Simulation summary

Compound  Symmetry  Method  Result
C16H22CuN4O10  P-1  DFT-HSE06  calculated band gap 3.90 eV
argyrodite Cu7PS6  P213  DFT-r2SCAN  formation energy -0.26 eV per atom